## bare Co(0001) versus amorphous SiO2 with 4.1 OH per nm², initial uptake of MoCl5 after the inhibitor (dimethylamino)trimethylsilane (100 Pa; a full layer wherever it stays), precursor at 10 Pa
transition-state theory on optB88-vdW//r²SCAN+rVV10 (no better than guessing on published processes) results
remark: r2SCAN+rVV10 missed its lab check on sticking probabilities; first steps on ideal surfaces, not a film's selectivity; one patch of a glass that a learned potential made; the slab has a lower form; this approach missed its lab check on selectivity; uptake on Co(0001) is rough
log10 of the uptake rate on Co(0001) over that on SiO2 (250 °C): 13.7